First-principles data

harmonic transition-state theory on optB88-vdW//rev-vdW-DF2 predicts that the dissociation of adsorbed SiBrI2 into adsorbed SiBrI and I on Si/Ti-terminated C54 TiSi2(131) (a < b < c setting) (remark: the same calculation in rev-vdW-DF2 missed its lab check on barriers; a bond is so stretched that an adsorbate may be little more than its pieces) has a log10 of the reverse rate constant in s⁻¹ at 300 °C, per site at unit coverages of 2.5.

harmonic transition-state theory on optB88-vdW//rev-vdW-DF2 gives the reaction Al(Me-amd)(CH3)2* → Al(Me-amd)(CH3)* + CH3* on Al/Co-terminated CoAl(110) (Me-amd: N,N'-dimethylacetamidinate) (remark: the same calculation in rev-vdW-DF2 missed its lab check on barriers) a log10 of the reverse rate constant in s⁻¹ at 300 °C, per site at unit coverages of 8.0 and a log10 of the fraction of gas-phase collisions with the surface that lead to reaction at 300 °C of 0.0.

harmonic transition-state theory on optB88-vdW//rev-vdW-DF2 gives BH3(ads) → BH2(ads) + H(ads) on Mo(110) at a Cl precoverage of 5.3 nm⁻² (1.12 nm² of surface per periodic cell) (remark: the same calculation in rev-vdW-DF2 missed its lab check on clean surfaces' barriers; the layer rearranges into a higher form than its reference, and a lower one may exist) a log10 of the reverse rate constant in s⁻¹ at 300 °C, per site at unit coverages of 8.5.

harmonic transition-state theory on RPBE//rev-vdW-DF2 gives the reaction Cu(dmap)2* → Cu(CH3N(CH3)CH2C(CH3)O)(dmap)* + H* on Al-terminated θ-CuAl2(001) (dmap: 1-dimethylamino-2-propoxide) (remark: a bond is so stretched that an adsorbate may be little more than its pieces; the barrier may be too low, as DFT didn't follow the whole path) a log10 of the reverse rate constant in s⁻¹ at 300 °C, per site at unit coverages of 5.9.